the gas-phase dissociative electron attachment e⁻ + CuCl(OH2) → Cu(OH2) + Cl⁻ was studied in PBE0-D3(BJ)//ωB97X-D3(BJ) (remark: not checked against measurements), where its 0 K thermochemical limit for the reaction equals 1.08 eV.
Within PBEsol on r²SCAN+rVV10 geometries, N impurity replacing O at the 180° DW on (010) in the polar o-phase (Pca2_1) of ZrO2 (Pbca-like wall, tetragonal mode reversed, polar layers in registry, charge state -1, defect at (0.25, 0.75, 0.25) in the nonpolar parent cell, 3-fold coordinated O site, one defect per 54 Å² of wall, wall motion with O passing through the cation plane) (remark: not checked against measurements; uncorrected for its images' field, which can attract the wall) is found to have an Ea for the wall step through the defect, easier direction of 0.616 eV, a barrier to the wall stepping through the defect in the less favourable direction of 0.661 eV, a highest overall energy barrier for domain-wall motion past the defect in the easier direction of 0.700 eV and a ΔE_barrier for the DW to pass the defect, overall, harder direction of 0.715 eV.
An ordered monolayer of the thiol C2H6S (R-SH → RS* + ½ H2, R = ethyl) on bare Cu(100) (5.26 molecules per nm², 2 per cell) was studied in rev-vdW-DF2 (remark: not checked against measurements), where its surface work function prior to functionalisation equals 4.81 eV.
An O atom (bonded to 4 In; 3.36 Å from the defect) at an O vacancy holding one H (charge -1; as H on metal; the missing O was bonded to 3 In and 1 Zn; nearest metals Ga at 1.7 Å, In at 1.7 Å, In at 2.5 Å, In at 2.9 Å and Zn at 3.2 Å) in amorphous indium gallium zinc oxide with an atomic ratio of In:Ga:Zn = 4:1:1 was studied in r²SCAN (remark: not checked against measurements; a learned potential made the glass; metals trap two of the electrons, and in HSE06 such forms are almost never as stable as charge +1; without the cell's charged background, about 0.2 eV higher per unit of positive charge; with the core hole its sign may differ), where its initial-state O 1s core-level binding energy shift relative to the O average in the defect-free film equals -0.24 eV and its defect-induced initial-state shift in the O 1s binding energy of the same atom equals 0.00 eV.
Within ωB97M(2)//PBE0-D3(BJ), the gas-phase reaction TeH(CF3) → Te + CHF3 (remark: not checked against measurements; the products need a change of spin) is found to have a single-step enthalpy barrier at 298 K of 205.2 kJ/mol.
Within RPBE ΔSCF on r²SCAN+rVV10 geometries, an F atom (bonded to Al of the surface; one of 2 alike) of reacted ClF3 (split into Cl (on Al and Ni) and 3 × F (on Al)) on bare NiAl(110) (coverage 1.08 per nm²) (remark: its lab check passed, but had no case like this; other products may be lower) is found to have an EB(F 1s) (EF = 0, calibrated to one experimental line) of 683.30 eV.
Within transition-state theory on optB88-vdW//r²SCAN+rVV10, the reaction HfCp(NMe2)3 → C11H22HfN3* + H* (by C-H scission; HfCp(NMe2)3 = (cyclopentadienyl)tris(dimethylamido)hafnium) at a full inhibitor layer of butanoic acid (bound by nPrCOOH → C4H7O* + O* + ½ H2; 4.0 per nm²), less one molecule per cell, on bare (110) face of tungsten (1.48 nm² periodic slab, gas held at 10 Pa) (remark: not checked against measurements; assumes that the H is carried off; with estimated vibrations) is found to have a log10 of the net rate per site in s⁻¹ at 150 °C, ignoring competing reactions of 3.3, a log10 of the net rate per site in s⁻¹ at 250 °C, ignoring competing reactions of 1.6 and a log10 of the net rate per site in s⁻¹ at 350 °C, ignoring competing reactions of 0.2.
the half-reaction [MnCl2(H2O)4]⁺(aq) + e⁻ → [MnCl2(H2O)4](aq) was studied in r²SCAN-D4/SMD//B3LYP-D4 with no outer waters and a literature proton hydration energy (remark: the same calculation in ωB97M-V/SMD missed its lab check; the method's mean absolute error on like measurements is 0.26 V), where its standard potential E° vs. SHE equals 0.97 V.